monoclinic Pb3ZrTi2O9 (lead zirconium titanium oxide) [Pm]
functional: PBE
remark: doubtful
average electron effective mass: 0.95 m_e

trigonal Sn2SSeTe2 [P3m1]
functional: r2SCAN+rVV10
formation energy: -0.1 eV atom⁻¹

hexagonal KCaCO3F [P-6m2], (0001) biaxial strain, ε∥ = +2%, ε⊥ = 0
functional: vdW-DF-cx
average electron effective mass: 0.60 m_e

TiVO4 [P2]
functional: PBE
a-axis lattice constant: 6.249 Å
cell parameter along the b axis: 5.709 Å
cell parameter along the c axis: 9.843 Å
density: 2.310 g/cm^3
mean nearest-neighbour distance: 1.786 Å
lattice parameter β (conventional cell): 90.49 degrees